## P solute in (001)-oriented Si in contact with Sb at Δμ = −0.28 eV
LDA results
surface energy γ: 0.733 J/m^2
surface-clearing potential: -0.909 eV
distance in μ from phase coexistence: 0.63 eV

## Si in Ge(001) (strain +2%, Δμ_Te = −0.08 eV)
r²SCAN results
surface energy γ: 0.218 J/m^2
surface-clearing potential: -0.938 eV
average of the surface stress: -0.280 N/m
distance in μ from phase coexistence: 0.86 eV
energy change upon segregation ΔE$_{seg}$: -0.0959 eV